We ran r²SCAN+rVV10 on the band of the Ru-O stretch of O bonded to Mo and Ru (mixed with the skeletal bend at Mo bonded to Cl, two O and three Ru; Mo-Cl stretch of Cl bonded to Mo; the higher in wavenumber of 2 such; one mode per cell) at the reacting site after the step MoO2Cl2 → MoO2Cl* + Cl* on Ru(0001) (clean) (1.0 nm² supercell) (remark: the product may have lower forms) and found that its average bond length for the stretching mode is 2.071 angstrom, its Cartesian IFC between the bonded atoms in the bond direction is 7.1 eV/Å² and its contrib. of named motion to band is 55 %.
When La3Sn4 (Cmcm) (structure optimized with r2SCAN, axes chosen so that c > b > a) is calculated with DFT-PBEsol, the ballistic-limit conductance per cross-sectional area, current crossing the (111) plane is 0.214 ×10¹⁵ S/m².
When a free-standing 0.46 nm diameter [110] nanowire of CoSi2 (Fm-3m) (5 atoms per repeat, as Co2Si3) is calculated with PBEsol on rescaled r²SCAN geometries (remark: functionals differ widely on its moments), the electronic density of states at the Fermi energy, N(E_F) is 0.794 states/(eV atom).
When a +2 charged peroxide defect (self-trapped holes) in amorphous InGaZnO4 with a low density of 5.53 g cm⁻³ is calculated with DFT (r2SCAN) (remark: a learned potential made the glass; not checked against measurements, and a related check on crystals missed), the σ[ε(+2/0)] across sites at the VBM is 0.17 eV and the standard deviation of the (+2/0) charge transition level above the VBM, across sites at the top of the valence band is 0.20 eV.
We ran hybrid DFT (HSE06) on a substitutional Ti impurity at the Si site in sinoite (disilicon dinitride oxide) (charge -1, spin 1/2, about C1 symmetry, nucleus: Si with 1 O at 1.63 Å and 3 N at 1.67 to 1.74 Å, 3.02 Å from the atom with the most spin) and found that its Voronoi spin population of the atom is 0.003 electrons, its PAW-sphere s spin population of the atom is 0.001 electrons and its p contribution to the site's PAW-sphere spin magnetisation is 0.002 electrons.
We ran hybrid DFT (HSE06) on a substitutional Cu impurity at the Hf site in hafnium(IV) oxide (HfO2) (Pca21) (remark: a further charge may be stable; this method missed its lab check) and found that its lower limit of the stable charge states is -3 e.
We ran r²SCAN+rVV10//rev-vdW-DF2 on the fragmentation of adsorbed CH3C(CH2)CH3 into CH3CCH3 and CH2 adspecies on Si-terminated t-WSi2(112) (remark: the same calculation in rev-vdW-DF2 missed its lab check) and found that its activation energy (E_a) relative to the adsorbed reactant state is 1.69 eV and its transition-state energy referenced to the vapour-phase reactant is 0.26 eV.
We ran r²SCAN+rVV10 on monoclinic P21/c HfO2 with 6.25% cation-site In doping and 1.56% of O sites vacant for charge compensation (epitaxially strained to the (001) plane of the polar phase at -2% biaxial strain, in its own lowest-energy orientation, single Hf30In2O63 SQS) and found that its lattice parameter β of the monoclinic cell is 98.0 degrees, its V per cation is 33.44 Å3 and its in-plane film stress, averaged over the two in-plane directions (tensile > 0) is -9.5 GPa.
We ran r²SCAN+rVV10 on the ligand transfer F* + TiCl4 → Cl* + TiFCl3, which hands Cl to a top Al atom (originally bonded to 2 O and 2 F) on non-crystalline Al2O3 with 7.2 F atoms per square nanometre (surface unit cell of 1.11 nm²) (remark: not checked against measurements; one patch of a glass that a learned potential made; the surface is metastable, as it has a lower form) and found that its adsorption energy of the unreacted molecule (negative = exothermic) is -1.02 eV, its overall reaction energy, separated reactants to separated products is 0.02 eV, its energy of reaction from the isolated reactants to the adsorbed products, without desorption is -0.98 eV and its E_des of the gaseous product is 1.01 eV.
We ran ωB97M-V//ωB97X-D3(BJ) on gaseous MoO2Cl(NH2) (name: amidochlorodioxomolybdenum) (remark: a structure keeps a stray imaginary mode) and found that its molybdenum 4d content of the orbital containing the added electron in the relaxed negative ion is 63 %, its oxygen 2p content of the orbital containing the added electron in the relaxed negative ion is 18 %, its chlorine 3p content of the orbital containing the added electron in the relaxed negative ion is 8 %, its proportion of the additional electron's orbital in the relaxed negative ion not described by the free atoms' occupied shells is 5 % and its root-mean-square orbital radius r_rms of the excess electron (relaxed anion) is 1.6 angstrom.
When an O atom (bonded to 2 Si of the surface; accepting an H bond from O) of reacted H2O2 (split into O (on Si) and H2O (with no bond to the surface)) on Si(100)-(2×1), with one H on each dimer atom (coverage 0.85 per nm²) is calculated with HSE06 ΔSCF on r²SCAN+rVV10 geometries (remark: not checked against measurements; other products may be lower), the O 1s binding energy shift relative to the O atom bonded to H and O in gas-phase H2O2 is -4.79 eV.
We ran one-shot HSE06 on r²SCAN+rVV10 orbitals and geometries on a free-standing (011) film of 8 cation layers cut from monoclinic (P21/c) ZrO2 (with 1 HCl taken up on each face per 38 Å² cell) (remark: not checked against measurements; sensitive to the arrangement of H; the k-mesh can miss a band edge) and found that its EA (bulk band edge, mean of both faces) is 3.42 eV.